DFT results

r2SCAN run on PrBiCu2O2S2 (space group P4mm) finished: mean Bader basin volume V_Bader of Pr = 17.4 Å³, mean Bader basin volume V_Bader of Bi = 18.9 Å³, mean Bader basin volume V_Bader of Cu = 12.4 Å³, mean Bader basin volume V_Bader of O = 12.5 Å³, mean Bader basin volume V_Bader of S = 22.3 Å³
r2SCAN run on Rb3ScSi2O7 (space group P63/mmc) finished: V/N = 14.9 Å3/atom
r2SCAN run on orthorhombic TaCuZnGa (space group Pmmm, No. 47) finished: interband imaginary permittivity ε″ at 0.5 eV = 21, interband imaginary permittivity ε″ at 0.75 eV = 21, interband imaginary permittivity ε″ at 1 eV = 20, interband imaginary permittivity ε″ at 1.25 eV = 16, interband imaginary permittivity ε″ at 1.5 eV = 14, interband imaginary permittivity ε″ at 2 eV = 12
r2SCAN+rVV10 run on tetragonal CsCd4Sb3 (space group P4/mmm, No. 123) finished: Fermi-level DOS including spin-orbit effects = 0.04 per eV per atom
r2SCAN+rVV10 run on monoclinic C14H16B2FeO4 (space group C2/m, No. 12) finished: enthalpy of formation = -0.33 eV per atom
r2SCAN run on orthorhombic ordered In0.75Ga0.25 (space group Imm2, No. 44) finished: average Bader charge of In = 0.05 e, average Bader charge of Ga = -0.16 e
r2SCAN run on tetragonal NaNi4P3 (space group P4/mmm, No. 123) finished: enthalpy of formation = -0.56 eV per atom
r2SCAN shifted to the HSE06 gap run on rhombohedral AlNb3(PO4)6 (space group R3, No. 146) finished: direct optical absorption onset E_onset at 1 μm⁻¹ = 4.58 eV, theoretical optical absorption onset relative to Eg = 0.08 eV, direct optical absorption onset E_onset at 10 μm⁻¹ = 4.68 eV, direct optical absorption coefficient α at λ = 589 nm = 0.00 per μm, η_max of an ideal 0.5 μm thick solar cell (direct transitions only) = 0.0 %
r2SCAN+U run on triclinic Mn2P3O10 (space group P-1, No. 2) finished: mean Bader basin volume V_Bader of Mn = 10.4 Å³, mean Bader basin volume V_Bader of P = 2.8 Å³, mean Bader basin volume V_Bader of O = 16.2 Å³
HSE06 run on Mg14NiCrO16 (space group P4/mmm) finished: theoretical band gap Eg = 0.00 eV
r2SCAN+rVV10 run on Ba2Cu2S3 (space group C2/m) finished: enthalpy of formation = -1.43 eV per atom
r2SCAN run on rhombohedral LuB6O9(OH)3 (space group R3c, No. 161) finished: energy above the ground-state hull = 0.0 meV/atom, cohesive energy per atom = 6.22 eV per atom, density ρ = 3.50 g/cm^3